First-principles data

At the r2SCAN+rVV10 level, P3_121 GaAsO4(01-12) grown on P3_121 GaPO4(10-12) shows a work of separation of 1.96 J/m², a shortest distance across of 1.80 Å and an interface dipole of -1.85 eV.
At the r²SCAN level, ZrAl3 (P63/mmc) shows a bulk modulus of 110 GPa.
At the r²SCAN level, an Os contact on BeTe(110) shows an interface energy of 2.33 J/m².
According to r2SCAN+rVV10, R-3m Y2C(10-14) on P4/mmm TiAlN2(001) [rock salt (100)] has a work of separation of 1.66 J/m², a shortest distance across of 2.08 Å and a contact potential of 1.21 eV.